First-principles data

V5Ga3 [#119], neutral vanadium vacancy (next to 6 Ga and 6 V), 32-atom supercell by HSE06 → electronic DOS in a window of about ±0.4 eV centered on the Fermi energy 0.462 states/eV per atom
BaNiGe [#64] by PBEsol → electronic DOS in a window of about ±0.4 eV centered on the Fermi energy 0.710 states/eV per atom, arithmetic mean of the Voigt and Reuss shear moduli 20.92 GPa, polycrystalline Young's modulus (Hill) 56.02 GPa, Poisson's ratio (Voigt–Reuss–Hill average) 0.339, longitudinal sound velocity vl (polycrystalline) 3.745 km s⁻¹, aggregate shear-wave velocity VS 1.847 km s⁻¹
Ti2MoC2Si [P3m1], neutral Si vacancy (12-fold site), 48-atom cell by GAM → electronic DOS in a window of about ±0.4 eV centered on the Fermi energy 0.443 states/eV per atom
Sr2Ir4InGe3 [P-4m2], neutral Ge-on-Ir antisite (site 1 of 3), 30-atom cell by BEEF-vdW → electronic DOS in a window of about ±0.4 eV centered on the Fermi energy 0.477 states/eV per atom